| compound | symmetry | method | result | observed |
|---|---|---|---|---|
| Pd3CsSe3S | P3m1, #156 | r2SCAN meta-GGA | volumetric mass density 5.18 g/cm3; decomposition energy (negative if stable) 82 meV per atom; atomisation energy per atom 3.53 eV/atom; electronic DOS g(EF) 0.92 per eV per atom | - |
| NaRu(PO4)2 | C2/m | r2SCAN meta-GGA | volumetric mass density 3.47 g/cm3; decomposition energy (negative if stable) 25 meV per atom; atomisation energy per atom 5.02 eV/atom | - |
| UAsS | P4/nmm, #129 | r2SCAN meta-GGA | volumetric mass density 8.91 g/cm3; decomposition energy (negative if stable) -113 meV per atom; atomisation energy per atom 5.25 eV/atom; electronic DOS g(EF) 0.53 per eV per atom | density 9.326 g/cm³ (PbFCl type, X-ray diffraction) |
| CdS2O7 | P1 | r2SCAN meta-GGA | volumetric mass density 3.30 g/cm3; atomisation energy per atom 4.09 eV/atom | - |
| TaNb3O5 | I-4m2 | r2SCAN meta-GGA | volumetric mass density 8.11 g/cm3; decomposition energy (negative if stable) 61 meV per atom; atomisation energy per atom 6.98 eV/atom; electronic DOS g(EF) 0.23 per eV per atom | - |
| BaSiO3 | Pna21, #33 | r2SCAN meta-GGA | volumetric mass density 4.40 g/cm3; decomposition energy (negative if stable) 16 meV per atom; atomisation energy per atom 6.27 eV/atom | BaSiO3 (orthorhombic, P212121): density 4.399 g/cm³ (298 K) |
| Cr2Al2S5 | P1, #1 | r2SCAN meta-GGA | volumetric mass density 2.96 g/cm3; atomisation energy per atom 4.28 eV/atom | - |
| BeNiMn2 | P4mm, #99 | r2SCAN+rVV10 | volumetric mass density 6.67 g/cm3; decomposition energy (negative if stable) 61 meV per atom; atomisation energy per atom 4.11 eV/atom; electronic DOS g(EF) 0.52 per eV per atom | - |